Calculated properties

Task: estimate the ωB97M-V//r2SCAN+rVV10 result for the reaction O-H* + Si(nPr)Cl3 → O-Si(nPr)Cl2* + HCl (first ligand exchange) on amorphous SiO2 surface with an OH density of 4.1 nm⁻² (1.45 nm² surface cell) (remark: r2SCAN+rVV10 missed its lab check on barriers; a higher saddle may lie on the way; one patch of a glass that a learned potential made).
Answer: activation barrier (from the adsorbed state) 1.38 eV, transition-state energy (relative to the separated reactants) 0.50 eV, reverse barrier (from the adsorbed products) 1.20 eV and overall barrier (largest rise from any state to a later one, desorption included) 1.38 eV

Q: What does r2SCAN+rVV10 give for the reaction Mo(cht)(CO)3 → Mo(cht)(CO)2* + CO (Mo(cht)(CO)3 = tricarbonyl(cycloheptatriene)molybdenum) on amorphous Al2O3 surface with an OH density of 7.2 nm⁻² (1.11 nm² supercell) (remark: this method missed its lab check on barriers; one patch of a glass that a learned potential made; the slab has a lower form)?
A: The activation barrier (from the adsorbed state) is 1.37 eV and the transition-state energy (relative to the separated reactants) is 0.20 eV.

Q: What does r2SCAN+rVV10 give for the etch step (*Si)2(*SiH)SiF + HF(g) → (*Si)(*SiH)SiF2 + *SiH (HF breaking the Si-Si back bond; biaxially strained by -2%) on hydrogen-passivated Si(100)-2×1 surface with one hydrogen atom on each dimer atom (1.14 nm² surface cell) (remark: this method missed its lab check on barriers)?
A: The activation barrier (from the adsorbed state) is 1.59 eV, the transition-state energy (relative to the separated reactants) is 1.20 eV and the reverse barrier is 1.99 eV.

Q: What does HSE06-D3(BJ)//r2SCAN+rVV10 with a ωB97M-V cluster correction give for the reaction Cl* + H* → HCl(g) (recombinative desorption) at the two atoms of one dimer (Si-Cl and Ge-H) on otherwise H-covered Si0.5Ge0.5(001)-2×1, strained to the lattice of Si (−2.0%) (2.36 nm² cell) (remark: r2SCAN+rVV10 missed its lab check on barriers; no saddle was found; one random arrangement of the alloy)?
A: The activation barrier is 2.68 eV.